DFT results

At the DFT-r2SCAN level, Zr4CoAu (space group P4/mmm, #123) shows a plasma frequency ωp of 3.27 eV, a root mean square (RMS) electron velocity on the Fermi surface of 4.12 ×10⁵ m/s, a resistivity–mean free path product (ρλ) of 20.9 ×10⁻¹⁶ Ω m², a lowest plasma frequency ωp of 1.85 eV, a maximum plasma frequency of 3.79 eV and a best-axis ρλ of 15.3 ×10⁻¹⁶ Ω m².
According to DFT-r2SCAN, NbNi15Cu4 (space group P4/mmm) has a plasma frequency ωp of 3.16 eV, a root mean square (RMS) electron velocity on the Fermi surface of 2.40 ×10⁵ m/s, a resistivity–mean free path product (ρλ) of 14.9 ×10⁻¹⁶ Ω m², a lowest plasma frequency ωp of 2.29 eV, a maximum plasma frequency of 3.51 eV and a best-axis ρλ of 12.6 ×10⁻¹⁶ Ω m².
At the DFT-r2SCAN level, Zr6CoBi2 (space group P-62m, #189) shows a plasma frequency ωp of 3.09 eV, a root mean square (RMS) electron velocity on the Fermi surface of 3.55 ×10⁵ m/s, a resistivity–mean free path product (ρλ) of 18.4 ×10⁻¹⁶ Ω m², a lowest plasma frequency ωp of 1.75 eV, a maximum plasma frequency of 4.75 eV and a best-axis ρλ of 7.91 ×10⁻¹⁶ Ω m².
At the DFT-r2SCAN level, HfCoAl3 (space group Pnma, #62) shows a plasma frequency ωp of 3.16 eV, a root mean square (RMS) electron velocity on the Fermi surface of 3.28 ×10⁵ m/s, a resistivity–mean free path product (ρλ) of 16.9 ×10⁻¹⁶ Ω m², a lowest plasma frequency ωp of 2.17 eV, a maximum plasma frequency of 4.46 eV and a best-axis ρλ of 8.72 ×10⁻¹⁶ Ω m².
At the DFT-r2SCAN level, BaPt6B2 (space group P6/mmm) shows a plasma frequency ωp of 4.70 eV, a root mean square (RMS) electron velocity on the Fermi surface of 7.47 ×10⁵ m/s, a resistivity–mean free path product (ρλ) of 17.4 ×10⁻¹⁶ Ω m², a lowest plasma frequency ωp of 4.50 eV, a maximum plasma frequency of 5.08 eV and a best-axis ρλ of 15.3 ×10⁻¹⁶ Ω m².
According to DFT-r2SCAN, Sc6Ir5Ge (space group Immm, #71) has a plasma frequency ωp of 3.66 eV, a root mean square (RMS) electron velocity on the Fermi surface of 5.81 ×10⁵ m/s, a resistivity–mean free path product (ρλ) of 22.7 ×10⁻¹⁶ Ω m², a lowest plasma frequency ωp of 3.46 eV, a maximum plasma frequency of 3.79 eV and a best-axis ρλ of 21.7 ×10⁻¹⁶ Ω m².
At the r2SCAN+rVV10 level, Sr8NiCu2 (space group C2/m, #12) shows a plasma frequency ωp of 1.78 eV, a root mean square (RMS) electron velocity on the Fermi surface of 2.92 ×10⁵ m/s, a resistivity–mean free path product (ρλ) of 48.9 ×10⁻¹⁶ Ω m², a lowest plasma frequency ωp of 1.60 eV, a maximum plasma frequency of 1.89 eV and a best-axis ρλ of 43.3 ×10⁻¹⁶ Ω m².
At the DFT-r2SCAN level, Sr2LaZn3 (space group Cmmm, #65) shows a plasma frequency ωp of 3.09 eV, a root mean square (RMS) electron velocity on the Fermi surface of 3.89 ×10⁵ m/s, a resistivity–mean free path product (ρλ) of 21.7 ×10⁻¹⁶ Ω m², a lowest plasma frequency ωp of 2.18 eV, a maximum plasma frequency of 3.53 eV and a best-axis ρλ of 16.4 ×10⁻¹⁶ Ω m².